Calculated properties

Task: estimate the r2SCAN-L result for SrMgCu2Zn2 (space group P-3m1).
Answer: average volume per atom 19 Å³ per atom

Q: What does GFN1-xTB (tight binding) give for Ga5AlP6 (space group Pmm2)?
A: The average volume per atom is 22 Å³ per atom.

Task: estimate the HSE06 result for MgCdHg4Te6 (space group P3m1).
Answer: average volume per atom 35 Å³ per atom

Q: What does r2SCAN+D3(BJ) give for In2SiGeS6 (space group Cm)?
A: The average volume per atom is 22 Å³ per atom.

Task: estimate the EAM (force field) result for Ni₂Al (space group Cmc2₁, #36).
Answer: average volume per atom 12 Å³ per atom

Task: estimate the GAM result for Ni2AuGa (space group Fm-3m).
Answer: average volume per atom 14 Å³ per atom

Task: estimate the PBEsol result for Sr₂ScBiO₆ (space group R-3, #148).
Answer: average volume per atom 14 Å³ per atom

Task: estimate the r2SCAN-L result for K₃Ag₃Bi₂ (space group R-3m, #166).
Answer: average volume per atom 32 Å³ per atom